| formula | symmetry | system | method | remark | result |
|---|---|---|---|---|---|
| BaSbAs | P21/m | - | HSE06 hybrid DFT | doubtful | average DOS within approximately ±0.2 eV of the Fermi level 0.227 states/eV per atom |
| Cu2YMg | Fm-3m | (110) slab, t_film = 11.6 Å | HSE06 hybrid DFT | - | average DOS within approximately ±0.2 eV of the Fermi level 0.645 states/eV per atom |
| Al2Pd5Y | I4/mmm | - | WC | - | average DOS within approximately ±0.2 eV of the Fermi level 0.269 states/eV per atom |
| Al2Nb3 | P4/mbm | - | DFT-LDA | - | average DOS within approximately ±0.2 eV of the Fermi level 0.416 states/eV per atom |
| GaRhLa | - | slab cut parallel to the (10-10) plane, slab thickness of about 12 Å, surface indexed in the ordered cell | DFT (PBEsol) | - | average DOS within approximately ±0.2 eV of the Fermi level 0.773 states/eV per atom |
| SrAg2Al2 | I4/mmm | (100) surface, 4.3 Å film | DFT (PBEsol) | doubtful | average DOS within approximately ±0.2 eV of the Fermi level 0.753 states/eV per atom |
| AlGaCu | P4/nmm | - | r2SCAN+D3(BJ) | - | average DOS within approximately ±0.2 eV of the Fermi level 0.259 states/eV per atom |
| Pd2Sc3 | P4/mbm | (100) slab, t_film = 10.9 Å | DFT-LDA | - | average DOS within approximately ±0.2 eV of the Fermi level 1.180 states/eV per atom |
| CuAuYSi2 | I-4m2 | (100) slab, t_film = 8.1 Å | r2SCAN meta-GGA | doubtful | average DOS within approximately ±0.2 eV of the Fermi level 0.395 states/eV per atom |
| NbSn2 | I4/mmm | (001) surface, 9.3 Å film | r2SCAN+D3(BJ)-ATM | - | average DOS within approximately ±0.2 eV of the Fermi level 0.575 states/eV per atom |
| GaNiRhMn | F-43m | (110) slab, t_film = 4.2 Å | HSE03 | - | average DOS within approximately ±0.2 eV of the Fermi level 0.361 states/eV per atom; spin polarization ratio near the Fermi energy 8.45 %; largest local spin magnetic moment μ_spin 4.353 Bohr magnetons |
| Mo2W4C3 | Cm | (010) slab, t_film = 18.0 Å | BEEF-vdW | - | average DOS within approximately ±0.2 eV of the Fermi level 0.656 states/eV per atom |
| Al5Co6Ge | Cmmm | (010) slab, t_film = 12.0 Å | DFT (PBEsol) | - | average DOS within approximately ±0.2 eV of the Fermi level 0.528 states/eV per atom; largest local spin magnetic moment μ_spin 0.000 Bohr magnetons |
| AuNi2Zr2 | P4/mbm | (100) slab, t_film = 10.4 Å | DFT (PBEsol) | - | average DOS within approximately ±0.2 eV of the Fermi level 0.711 states/eV per atom |
| ThPo2Br2 | C2/m | - | BEEF-vdW | - | average DOS within approximately ±0.2 eV of the Fermi level 0.205 states/eV per atom |
| Sn4Ni2Co | C2/m | (001) slab, t_film = 5.0 Å | r2SCAN meta-GGA | doubtful | average DOS within approximately ±0.2 eV of the Fermi level 0.649 states/eV per atom |
| Ir5Mo4V | P4/mmm | (101) slab, t_film = 10.8 Å | HISS | - | average DOS within approximately ±0.2 eV of the Fermi level 0.568 states/eV per atom |
| Rh3Ru | P63/mmc | (0001) slab, t_film = 8.6 Å | rev-vdW-DF2 | - | average DOS within approximately ±0.2 eV of the Fermi level 1.520 states/eV per atom |
| PdLaMg2 | Cmcm | (100) slab, t_film = 10.7 Å | optB88-vdW | - | average DOS within approximately ±0.2 eV of the Fermi level 0.767 states/eV per atom |
| BiSnIn | I4mm | - | r2SCAN meta-GGA | - | average DOS within approximately ±0.2 eV of the Fermi level 0.511 states/eV per atom; ⟨v_F⟩ 10.64 10⁵ m/s |
| Co2Ti3 | P4/mmm | (110) slab, t_film = 4.2 Å | r2SCAN meta-GGA | doubtful: two programs disagree under PBEsol | average DOS within approximately ±0.2 eV of the Fermi level 0.813 states/eV per atom; largest local spin magnetic moment μ_spin 1.113 Bohr magnetons |
| Sn4AgCo2 | R-3m | (10-11) slab, t_film = 10.7 Å | DFT-LDA | - | average DOS within approximately ±0.2 eV of the Fermi level 0.777 states/eV per atom |
| IrCs2Cl4Br2 | I4/mmm | (100) slab, t_film = 11.1 Å | DFT-LDA | - | average DOS within approximately ±0.2 eV of the Fermi level 0.931 states/eV per atom; spin polarization ratio near the Fermi energy -60.97 %; largest local spin magnetic moment μ_spin 0.589 Bohr magnetons |
| AgAu3 | I4/mmm | - | HISS | - | average DOS within approximately ±0.2 eV of the Fermi level 0.227 states/eV per atom; ⟨v_F⟩ 15.42 10⁵ m/s |